With r2SCAN meta-GGA, we obtain for a Σ = 3 (111) boundary in molybdenum with one O_Mo per 2× cell at the site of large free volume a grain boundary segregation energy per defect of -2.13 eV, a grain-boundary energy γGB of 1.07 J m-2, a grain boundary expansion of 0.488 Å and a RA of 0.865 fΩ m².

With r2SCAN (our DFT code, on a learned potential's structure, mesh ang: 48), we obtain for a Σ5(210) grain boundary in Cu with O in hole 2, in a 2-fold cell a grain boundary segregation energy per defect of -1.12 eV and a grain-boundary energy γGB of 0.37 J m-2.

With PET-MAD (a learned potential, grain ang: 15, relaxed ang: 11), we obtain for a Σ = 5 (310) CSL boundary of Cu in its second atomic arrangement with C inserted in cavity no. 2 a grain boundary segregation energy per defect of -0.12 eV, a grain-boundary energy γGB of 1.20 J m-2 and a grain boundary expansion of 0.621 Å.

With r2SCAN (our DFT code, on a learned potential's structure, mesh ang: 32), we obtain for the Cu Σ11(332) grain boundary with C at interstitial site 1 and O substituted at the loose site a grain boundary segregation energy per defect of -0.96 eV.

Calculations on the S-doped Ru (11-24) GB (interstitial site 2) with r2SCAN meta-GGA yield a grain boundary segregation energy per defect of -1.99 eV, a grain-boundary energy γGB of 0.95 J m-2, a grain boundary expansion of 0.715 Å and a RA of 0.832 fΩ m².

With r2SCAN (our DFT code, on a learned potential's structure, grain ang: 14, mesh ang: 32), we obtain for the O-doped Ru (10-11) GB (interstitial site 2) a grain boundary segregation energy per defect of -1.39 eV and a grain-boundary energy γGB of -1.07 J m-2.

Calculations on a Σ3(111) grain boundary in Mo with C in hole 2, in a 2-fold cell with r2SCAN (our DFT code, on a learned potential's structure, mesh ang: 32) yield a grain boundary segregation energy per defect of -2.26 eV and a grain-boundary energy γGB of 1.03 J m-2.

With r2SCAN meta-GGA, we obtain for a Σ27(115) grain boundary in Ir with P at interstitial site 1 a grain boundary segregation energy per defect of -2.92 eV, a grain-boundary energy γGB of 0.45 J m-2 and a grain boundary expansion of 0.638 Å.

With PET-MAD (a learned potential), we obtain for a Σ3 (110) twist grain boundary in Cu (second configuration) with S at interstitial site 3 and a vacancy at the tight site a grain boundary segregation energy per defect of -0.84 eV and a grain boundary expansion of 0.820 Å.

Calculations on the Rh Σ5(210) grain boundary with S at interstitial site 1 with HSE06 (VASP, on a learned potential's structure, coarse mesh) yield a grain boundary segregation energy per defect of -2.10 eV.

Calculations on the Cl-doped Ru (10-13) GB (interstitial site 1) with PET-MAD (a learned potential) yield a grain boundary segregation energy per defect of -0.4 eV and a grain boundary expansion of 0.834 Å.

With r2SCAN meta-GGA, we obtain for the C-doped Ru (11-22) GB (interstitial site 2) a grain boundary segregation energy per defect of -0.11 eV and a grain boundary expansion of 0.346 Å.

Calculations on a Σ5(310) grain boundary in Mo with O at interstitial site 3, substitutional C at the loose site and substitutional O at the tight site with r2SCAN meta-GGA yield a grain boundary segregation energy per defect of -2.11 eV, a grain-boundary energy γGB of -4.60 J m-2, a grain boundary expansion of 1.68 Å and a RA of 2.278 fΩ m².

Calculations on the Rh Σ3(111) grain boundary with Cl substituted at the loose site and F at the tight site (3× supercell) with r2SCAN meta-GGA yield a grain boundary segregation energy per defect of -1.24 eV, a grain-boundary energy γGB of -2.00 J m-2, a grain boundary expansion of 2.52 Å and a RA of 1.504 fΩ m².

Calculations on a Ru (10-11) grain boundary with C at interstitial site 3 and substitutional S at the tight site with r2SCAN (our DFT code, on a learned potential's structure, mesh ang: 32) yield a grain boundary segregation energy per defect of -0.7 eV.

With r2SCAN meta-GGA, we obtain for a Σ11(113) grain boundary in Co with B in hole 1 a grain boundary segregation energy per defect of -1.61 eV, a grain-boundary energy γGB of -1.97 J m-2, a grain boundary expansion of 0.280 Å and a RA of 0.583 fΩ m².

With r2SCAN (our DFT code, grain ang: 13, mesh ang: 32, relaxed ang: 9), we obtain for a Σ27(115) grain boundary in Co with O at interstitial site 1 a grain boundary segregation energy per defect of -0.99 eV and a grain-boundary energy γGB of 0.23 J m-2.

With PET-MAD (a learned potential, grain ang: 16, relaxed ang: 11), we obtain for a Ru (10-13) grain boundary with C at interstitial site 1 and O at interstitial site 2 a grain boundary segregation energy per defect of -0.71 eV and a grain boundary expansion of 0.655 Å.

With r2SCAN (our DFT code, mesh ang: 32), we obtain for a Σ9(221) grain boundary in Co with C in hole 1 and C in hole 3 a grain boundary segregation energy per defect of -0.53 eV and a grain-boundary energy γGB of 0.4 J m-2.

With r2SCAN meta-GGA, we obtain for a Σ = 7 (123) CSL boundary in rhodium with H in interstice 1, S in interstice 3, the loose-site Rh atom replaced by H and the tight-site Rh atom replaced by P a grain boundary segregation energy per defect of -0.93 eV, a grain-boundary energy γGB of -0.83 J m-2, a grain boundary expansion of 1.41 Å and a RA of 0.81 fΩ m².

With r2SCAN (our DFT code, on a learned potential's structure, grain ang: 15, mesh ang: 24, relaxed ang: 11), we obtain for the Cl-doped Ir Σ11(332) grain boundary (loose and tight sites both substituted) a grain boundary segregation energy per defect of -2.76 eV.

Calculations on a Σ7(123) grain boundary in Rh with O in hole 2 with r2SCAN (our DFT code, on a learned potential's structure, grain ang: 14, mesh ang: 32, relaxed ang: 10) yield a grain boundary segregation energy per defect of -0.78 eV.

Calculations on a Σ7(123) grain boundary in Cu with S at interstitial site 3 and C substituted at the tight site in a 2-fold supercell with r2SCAN (our DFT code, on a learned potential's structure, grain ang: 14, mesh ang: 32, relaxed ang: 10) yield a grain boundary segregation energy per defect of -0.68 eV and a grain-boundary energy γGB of 0.51 J m-2.

Calculations on the Co Σ11(113) grain boundary with H at interstitial site 1 with r2SCAN meta-GGA yield a grain boundary segregation energy per defect of -0.1 eV, a grain-boundary energy γGB of 0.4 J m-2, a grain boundary expansion of 0.153 Å and a RA of 0.49 fΩ m².